Relaxed structures from a DFT study of Au on B's site at the B core of the 30° Shockley partial in BAs (F-43m)

They can include metastable forms and reference structures, such as a clean host or a free molecule. Learned potentials proposed many of the starting structures, and made any amorphous part.

The host alone in the perfect supercell (288 As and 288 B atoms), relaxed in r2SCAN:
576
Lattice="17.5808 -16.5754 0 17.5808 16.5754 0 0 0 13.5337" pbc="T T T"
As 17.581 -14.503 0
B 19.534 -13.813 0
As 13.674 -11.741 0
As 19.534 -11.741 0
B 15.627 -11.05 0
B 21.488 -11.05 0
As 9.767 -8.978 0
As 15.627 -8.978 0
As 21.488 -8.978 0
B 11.72 -8.288 0
B 17.581 -8.288 0
B 23.441 -8.288 0
As 11.72 -6.216 0
As 17.581 -6.216 0
As 23.441 -6.216 0
B 7.814 -5.525 0
B 13.674 -5.525 0
B 19.534 -5.525 0
B 25.394 -5.525 0
As 7.814 -3.453 0
As 13.674 -3.453 0
As 19.534 -3.453 0
As 25.394 -3.453 0
As 31.255 -3.453 0
B 3.907 -2.763 0
B 9.767 -2.763 0
B 15.627 -2.763 0
B 21.488 -2.763 0
B 27.348 -2.763 0
As 3.907 -0.691 0
As 9.767 -0.691 0
As 15.627 -0.691 0
As 21.488 -0.691 0
As 27.348 -0.691 0
As 33.208 -0.691 0
B 0 0 0
B 5.86 0 0
B 11.72 0 0
B 17.581 0 0
B 23.441 0 0
B 29.301 0 0
As 5.86 2.072 0
As 11.72 2.072 0
As 17.581 2.072 0
As 23.441 2.072 0
As 29.301 2.072 0
B 7.814 2.763 0
B 13.674 2.763 0
B 19.534 2.763 0
B 25.394 2.763 0
B 31.255 2.763 0
As 7.814 4.835 0
As 13.674 4.835 0
As 19.534 4.835 0
As 25.394 4.835 0
B 9.767 5.525 0
B 15.627 5.525 0
B 21.488 5.525 0
B 27.348 5.525 0
As 9.767 7.597 0
As 15.627 7.597 0
As 21.488 7.597 0
B 11.72 8.288 0
B 17.581 8.288 0
B 23.441 8.288 0
As 11.72 10.36 0
As 17.581 10.36 0
As 23.441 10.36 0
B 13.674 11.05 0
B 19.534 11.05 0
As 19.534 13.122 0
B 15.627 13.813 0
B 16.604 -13.813 1.692
As 16.604 -11.741 1.692
As 22.464 -11.741 1.692
B 12.697 -11.05 1.692
B 18.558 -11.05 1.692
As 12.697 -8.978 1.692
As 18.558 -8.978 1.692
As 24.418 -8.978 1.692
B 8.79 -8.288 1.692
B 14.651 -8.288 1.692
B 20.511 -8.288 1.692
As 8.79 -6.216 1.692
As 14.651 -6.216 1.692
As 20.511 -6.216 1.692
As 26.371 -6.216 1.692
B 10.744 -5.525 1.692
B 16.604 -5.525 1.692
B 22.464 -5.525 1.692
B 28.325 -5.525 1.692
As 4.884 -3.453 1.692
As 10.744 -3.453 1.692
As 16.604 -3.453 1.692
As 22.464 -3.453 1.692
As 28.325 -3.453 1.692
B 6.837 -2.763 1.692
B 12.697 -2.763 1.692
B 18.558 -2.763 1.692
B 24.418 -2.763 1.692
B 30.278 -2.763 1.692
As 0.977 -0.691 1.692
As 6.837 -0.691 1.692
As 12.697 -0.691 1.692
As 18.558 -0.691 1.692
As 24.418 -0.691 1.692
As 30.278 -0.691 1.692
B 2.93 0 1.692
B 8.79 0 1.692
B 14.651 0 1.692
B 20.511 0 1.692
B 26.371 0 1.692
B 32.231 0 1.692
As 2.93 2.072 1.692
As 8.79 2.072 1.692
As 14.651 2.072 1.692
As 20.511 2.072 1.692
As 26.371 2.072 1.692
As 32.231 2.072 1.692
B 4.884 2.763 1.692
B 10.744 2.763 1.692
B 16.604 2.763 1.692
B 22.464 2.763 1.692
B 28.325 2.763 1.692
As 10.744 4.834 1.692
As 16.604 4.835 1.692
As 22.464 4.835 1.692
As 28.325 4.834 1.692
B 6.837 5.525 1.692
B 12.697 5.525 1.692
B 18.558 5.525 1.692
B 24.418 5.525 1.692
As 12.697 7.597 1.692
As 18.558 7.597 1.692
As 24.418 7.597 1.692
B 8.79 8.288 1.692
B 14.651 8.288 1.692
B 20.511 8.288 1.692
As 14.651 10.36 1.692
As 20.511 10.36 1.692
B 16.604 11.05 1.692
B 22.464 11.05 1.692
As 16.604 13.122 1.692
B 18.558 13.813 1.692
As 17.581 -14.503 3.383
B 19.534 -13.813 3.383
As 13.674 -11.741 3.383
As 19.534 -11.741 3.383
B 15.627 -11.05 3.383
B 21.488 -11.05 3.383
As 9.767 -8.978 3.383
As 15.627 -8.978 3.383
As 21.488 -8.978 3.383
B 11.72 -8.288 3.383
B 17.581 -8.288 3.383
B 23.441 -8.288 3.383
As 11.72 -6.216 3.383
As 17.581 -6.216 3.383
As 23.441 -6.216 3.383
B 7.814 -5.525 3.383
B 13.674 -5.525 3.383
B 19.534 -5.525 3.383
B 25.394 -5.525 3.383
As 7.814 -3.453 3.383
As 13.674 -3.453 3.383
As 19.534 -3.453 3.383
As 25.394 -3.453 3.383
As 31.255 -3.453 3.383
B 3.907 -2.763 3.383
B 9.767 -2.763 3.383
B 15.627 -2.763 3.383
B 21.488 -2.763 3.383
B 27.348 -2.763 3.383
As 3.907 -0.691 3.383
As 9.767 -0.691 3.383
As 15.627 -0.691 3.383
As 21.488 -0.691 3.383
As 27.348 -0.691 3.383
As 33.208 -0.691 3.383
B 0 0 3.383
B 5.86 0 3.383
B 11.72 0 3.383
B 17.581 0 3.383
B 23.441 0 3.383
B 29.301 0 3.383
As 5.86 2.072 3.383
As 11.72 2.072 3.383
As 17.581 2.072 3.383
As 23.441 2.072 3.383
As 29.301 2.072 3.383
B 7.814 2.763 3.383
B 13.674 2.763 3.383
B 19.534 2.763 3.383
B 25.394 2.763 3.383
B 31.255 2.763 3.383
As 7.814 4.835 3.383
As 13.674 4.835 3.383
As 19.534 4.835 3.383
As 25.394 4.835 3.383
B 9.767 5.525 3.383
B 15.627 5.525 3.383
B 21.488 5.525 3.383
B 27.348 5.525 3.383
As 9.767 7.597 3.383
As 15.627 7.597 3.383
As 21.488 7.597 3.383
B 11.72 8.288 3.383
B 17.581 8.288 3.383
B 23.441 8.288 3.383
As 11.72 10.36 3.383
As 17.581 10.36 3.383
As 23.441 10.36 3.383
B 13.674 11.05 3.383
B 19.534 11.05 3.383
As 19.534 13.122 3.383
B 15.627 13.813 3.383
B 16.604 -13.813 5.075
As 16.604 -11.741 5.075
As 22.464 -11.741 5.075
B 12.697 -11.05 5.075
B 18.558 -11.05 5.075
As 12.697 -8.978 5.075
As 18.558 -8.978 5.075
As 24.418 -8.978 5.075
B 8.79 -8.288 5.075
B 14.651 -8.288 5.075
B 20.511 -8.288 5.075
As 8.79 -6.216 5.075
As 14.651 -6.216 5.075
As 20.511 -6.216 5.075
As 26.371 -6.216 5.075
B 10.744 -5.525 5.075
B 16.604 -5.525 5.075
B 22.464 -5.525 5.075
B 28.325 -5.525 5.075
As 4.884 -3.453 5.075
As 10.744 -3.453 5.075
As 16.604 -3.453 5.075
As 22.464 -3.453 5.075
As 28.325 -3.453 5.075
B 6.837 -2.763 5.075
B 12.697 -2.763 5.075
B 18.558 -2.763 5.075
B 24.418 -2.763 5.075
B 30.278 -2.763 5.075
As 0.977 -0.691 5.075
As 6.837 -0.691 5.075
As 12.697 -0.691 5.075
As 18.558 -0.691 5.075
As 24.418 -0.691 5.075
As 30.278 -0.691 5.075
B 2.93 0 5.075
B 8.79 0 5.075
B 14.651 0 5.075
B 20.511 0 5.075
B 26.371 0 5.075
B 32.231 0 5.075
As 2.93 2.072 5.075
As 8.79 2.072 5.075
As 14.651 2.072 5.075
As 20.511 2.072 5.075
As 26.371 2.072 5.075
As 32.231 2.072 5.075
B 4.884 2.763 5.075
B 10.744 2.763 5.075
B 16.604 2.763 5.075
B 22.464 2.763 5.075
B 28.325 2.763 5.075
As 10.744 4.834 5.075
As 16.604 4.835 5.075
As 22.464 4.835 5.075
As 28.325 4.834 5.075
B 6.837 5.525 5.075
B 12.697 5.525 5.075
B 18.558 5.525 5.075
B 24.418 5.525 5.075
As 12.697 7.597 5.075
As 18.558 7.597 5.075
As 24.418 7.597 5.075
B 8.79 8.288 5.075
B 14.651 8.288 5.075
B 20.511 8.288 5.075
As 14.651 10.36 5.075
As 20.511 10.36 5.075
B 16.604 11.05 5.075
B 22.464 11.05 5.075
As 16.604 13.122 5.075
B 18.558 13.813 5.075
As 17.581 -14.503 6.767
B 19.534 -13.813 6.767
As 13.674 -11.741 6.767
As 19.534 -11.741 6.767
B 15.627 -11.05 6.767
B 21.488 -11.05 6.767
As 9.767 -8.978 6.767
As 15.627 -8.978 6.767
As 21.488 -8.978 6.767
B 11.72 -8.288 6.767
B 17.581 -8.288 6.767
B 23.441 -8.288 6.767
As 11.72 -6.216 6.767
As 17.581 -6.216 6.767
As 23.441 -6.216 6.767
B 7.814 -5.525 6.767
B 13.674 -5.525 6.767
B 19.534 -5.525 6.767
B 25.394 -5.525 6.767
As 7.814 -3.453 6.767
As 13.674 -3.453 6.767
As 19.534 -3.453 6.767
As 25.394 -3.453 6.767
As 31.255 -3.453 6.767
B 3.907 -2.763 6.767
B 9.767 -2.763 6.767
B 15.627 -2.763 6.767
B 21.488 -2.763 6.767
B 27.348 -2.763 6.767
As 3.907 -0.691 6.767
As 9.767 -0.691 6.767
As 15.627 -0.691 6.767
As 21.488 -0.691 6.767
As 27.348 -0.691 6.767
As 33.208 -0.691 6.767
B 0 0 6.767
B 5.86 0 6.767
B 11.72 0 6.767
B 17.581 0 6.767
B 23.441 0 6.767
B 29.301 0 6.767
As 5.86 2.072 6.767
As 11.72 2.072 6.767
As 17.581 2.072 6.767
As 23.441 2.072 6.767
As 29.301 2.072 6.767
B 7.814 2.763 6.767
B 13.674 2.763 6.767
B 19.534 2.763 6.767
B 25.394 2.763 6.767
B 31.255 2.763 6.767
As 7.814 4.835 6.767
As 13.674 4.835 6.767
As 19.534 4.835 6.767
As 25.394 4.835 6.767
B 9.767 5.525 6.767
B 15.627 5.525 6.767
B 21.488 5.525 6.767
B 27.348 5.525 6.767
As 9.767 7.597 6.767
As 15.627 7.597 6.767
As 21.488 7.597 6.767
B 11.72 8.288 6.767
B 17.581 8.288 6.767
B 23.441 8.288 6.767
As 11.72 10.36 6.767
As 17.581 10.36 6.767
As 23.441 10.36 6.767
B 13.674 11.05 6.767
B 19.534 11.05 6.767
As 19.534 13.122 6.767
B 15.627 13.813 6.767
B 16.604 -13.813 8.459
As 16.604 -11.741 8.459
As 22.464 -11.741 8.459
B 12.697 -11.05 8.459
B 18.558 -11.05 8.459
As 12.697 -8.978 8.459
As 18.558 -8.978 8.459
As 24.418 -8.978 8.459
B 8.79 -8.288 8.459
B 14.651 -8.288 8.459
B 20.511 -8.288 8.459
As 8.79 -6.216 8.459
As 14.651 -6.216 8.459
As 20.511 -6.216 8.459
As 26.371 -6.216 8.459
B 10.744 -5.525 8.459
B 16.604 -5.525 8.459
B 22.464 -5.525 8.459
B 28.325 -5.525 8.459
As 4.884 -3.453 8.459
As 10.744 -3.453 8.459
As 16.604 -3.453 8.459
As 22.464 -3.453 8.459
As 28.325 -3.453 8.459
B 6.837 -2.763 8.459
B 12.697 -2.763 8.459
B 18.558 -2.763 8.459
B 24.418 -2.763 8.459
B 30.278 -2.763 8.459
As 0.977 -0.691 8.459
As 6.837 -0.691 8.459
As 12.697 -0.691 8.459
As 18.558 -0.691 8.459
As 24.418 -0.691 8.459
As 30.278 -0.691 8.459
B 2.93 0 8.459
B 8.79 0 8.459
B 14.651 0 8.459
B 20.511 0 8.459
B 26.371 0 8.459
B 32.231 0 8.459
As 2.93 2.072 8.459
As 8.79 2.072 8.459
As 14.651 2.072 8.459
As 20.511 2.072 8.459
As 26.371 2.072 8.459
As 32.231 2.072 8.459
B 4.884 2.763 8.459
B 10.744 2.763 8.459
B 16.604 2.763 8.459
B 22.464 2.763 8.459
B 28.325 2.763 8.459
As 10.744 4.834 8.459
As 16.604 4.835 8.459
As 22.464 4.835 8.459
As 28.325 4.834 8.459
B 6.837 5.525 8.459
B 12.697 5.525 8.459
B 18.558 5.525 8.459
B 24.418 5.525 8.459
As 12.697 7.597 8.459
As 18.558 7.597 8.459
As 24.418 7.597 8.459
B 8.79 8.288 8.459
B 14.651 8.288 8.459
B 20.511 8.288 8.459
As 14.651 10.36 8.459
As 20.511 10.36 8.459
B 16.604 11.05 8.459
B 22.464 11.05 8.459
As 16.604 13.122 8.459
B 18.558 13.813 8.459
As 17.581 -14.503 10.15
B 19.534 -13.813 10.15
As 13.674 -11.741 10.15
As 19.534 -11.741 10.15
B 15.627 -11.05 10.15
B 21.488 -11.05 10.15
As 9.767 -8.978 10.15
As 15.627 -8.978 10.15
As 21.488 -8.978 10.15
B 11.72 -8.288 10.15
B 17.581 -8.288 10.15
B 23.441 -8.288 10.15
As 11.72 -6.216 10.15
As 17.581 -6.216 10.15
As 23.441 -6.216 10.15
B 7.814 -5.525 10.15
B 13.674 -5.525 10.15
B 19.534 -5.525 10.15
B 25.394 -5.525 10.15
As 7.814 -3.453 10.15
As 13.674 -3.453 10.15
As 19.534 -3.453 10.15
As 25.394 -3.453 10.15
As 31.255 -3.453 10.15
B 3.907 -2.763 10.15
B 9.767 -2.763 10.15
B 15.627 -2.763 10.15
B 21.488 -2.763 10.15
B 27.348 -2.763 10.15
As 3.907 -0.691 10.15
As 9.767 -0.691 10.15
As 15.627 -0.691 10.15
As 21.488 -0.691 10.15
As 27.348 -0.691 10.15
As 33.208 -0.691 10.15
B 0 0 10.15
B 5.86 0 10.15
B 11.72 0 10.15
B 17.581 0 10.15
B 23.441 0 10.15
B 29.301 0 10.15
As 5.86 2.072 10.15
As 11.72 2.072 10.15
As 17.581 2.072 10.15
As 23.441 2.072 10.15
As 29.301 2.072 10.15
B 7.814 2.763 10.15
B 13.674 2.763 10.15
B 19.534 2.763 10.15
B 25.394 2.763 10.15
B 31.255 2.763 10.15
As 7.814 4.835 10.15
As 13.674 4.835 10.15
As 19.534 4.835 10.15
As 25.394 4.835 10.15
B 9.767 5.525 10.15
B 15.627 5.525 10.15
B 21.488 5.525 10.15
B 27.348 5.525 10.15
As 9.767 7.597 10.15
As 15.627 7.597 10.15
As 21.488 7.597 10.15
B 11.72 8.288 10.15
B 17.581 8.288 10.15
B 23.441 8.288 10.15
As 11.72 10.36 10.15
As 17.581 10.36 10.15
As 23.441 10.36 10.15
B 13.674 11.05 10.15
B 19.534 11.05 10.15
As 19.534 13.122 10.15
B 15.627 13.813 10.15
B 16.604 -13.813 11.842
As 16.604 -11.741 11.842
As 22.464 -11.741 11.842
B 12.697 -11.05 11.842
B 18.558 -11.05 11.842
As 12.697 -8.978 11.842
As 18.558 -8.978 11.842
As 24.418 -8.978 11.842
B 8.79 -8.288 11.842
B 14.651 -8.288 11.842
B 20.511 -8.288 11.842
As 8.79 -6.216 11.842
As 14.651 -6.216 11.842
As 20.511 -6.216 11.842
As 26.371 -6.216 11.842
B 10.744 -5.525 11.842
B 16.604 -5.525 11.842
B 22.464 -5.525 11.842
B 28.325 -5.525 11.842
As 4.884 -3.453 11.842
As 10.744 -3.453 11.842
As 16.604 -3.453 11.842
As 22.464 -3.453 11.842
As 28.325 -3.453 11.842
B 6.837 -2.763 11.842
B 12.697 -2.763 11.842
B 18.558 -2.763 11.842
B 24.418 -2.763 11.842
B 30.278 -2.763 11.842
As 0.977 -0.691 11.842
As 6.837 -0.691 11.842
As 12.697 -0.691 11.842
As 18.558 -0.691 11.842
As 24.418 -0.691 11.842
As 30.278 -0.691 11.842
B 2.93 0 11.842
B 8.79 0 11.842
B 14.651 0 11.842
B 20.511 0 11.842
B 26.371 0 11.842
B 32.231 0 11.842
As 2.93 2.072 11.842
As 8.79 2.072 11.842
As 14.651 2.072 11.842
As 20.511 2.072 11.842
As 26.371 2.072 11.842
As 32.231 2.072 11.842
B 4.884 2.763 11.842
B 10.744 2.763 11.842
B 16.604 2.763 11.842
B 22.464 2.763 11.842
B 28.325 2.763 11.842
As 10.744 4.834 11.842
As 16.604 4.835 11.842
As 22.464 4.835 11.842
As 28.325 4.834 11.842
B 6.837 5.525 11.842
B 12.697 5.525 11.842
B 18.558 5.525 11.842
B 24.418 5.525 11.842
As 12.697 7.597 11.842
As 18.558 7.597 11.842
As 24.418 7.597 11.842
B 8.79 8.288 11.842
B 14.651 8.288 11.842
B 20.511 8.288 11.842
As 14.651 10.36 11.842
As 20.511 10.36 11.842
B 16.604 11.05 11.842
B 22.464 11.05 11.842
As 16.604 13.122 11.842
B 18.558 13.813 11.842
